Within r2SCAN on HSE06 geometries, the (Mg(Al)–Vac(N)) defect complex in wurtzite AlN [P63mc] (charge +1, spin 1/2, about Cs symmetry, nucleus: Al with 4 N at 1.86 to 1.92 Å, 2.97 Å from the atom with the most spin, mean of 2 alike) (remark: rough, as it's sensitive to the k-mesh; the isotropic part lacks core polarization) is found to have a ²⁷Al isotropic hyperfine coupling constant of 9.79 MHz and a ²⁷Al dipolar hyperfine coupling b (A_∥ = a_iso + 2b) of 0.70 MHz. The point defect Ba(Al) in zincblende AlSb was studied in r2SCAN+rVV10, where its shortest Ba–Sb bond length, q = +1 equals 3.18 angstrom, its off-centre displacement of the Ba atom at charge +1 equals 1.37 angstrom, its shortest Ba–Sb bond length, q = 0 equals 3.17 angstrom, its off-centre displacement of the Ba atom at charge 0 equals 1.33 angstrom, its shortest Ba–Sb bond length, q = -1 equals 3.14 angstrom and its off-centre displacement of the Ba atom at charge -1 equals 1.30 angstrom. Within r2SCAN on HSE06 geometries, the (S(O)–S(O)) defect complex in baddeleyite-type HfO2 (charge +1, spin 1/2, on the O site with 3 Hf at a mean 2.08 Å and the O site with 3 Hf at a mean 2.08 Å, about C1 symmetry, nucleus: O with 4 Hf at 2.08 to 2.27 Å, 6.97 Å from the atom with the most spin) (remark: this charge is never the stable one; in a test radical the isotropic part was over 25% off the all-electron value) is found to have a ¹⁷O A_iso of -7.04 MHz and a ¹⁷O dipolar hyperfine coupling T (A∥ = a_iso + 2T) of -1.72 MHz. Within BEEF-vdW on rev-vdW-DF2 geometries, an ordered monolayer of the aminosilane C16H37NSi (O-H* + R-SiMe2(NMe2) → O-SiMe2R* + HNMe2, R = dodecyl) on α-quartz SiO2(10-10) with 7.6 vicinal silanols per nm² (packing density 2.55 molecules/nm², 2 per supercell) (remark: this kind of calculation missed its lab check; such changes were mostly too negative) is found to have a ΔΦ (vacuum level shift, no band bending) of -1.12 eV.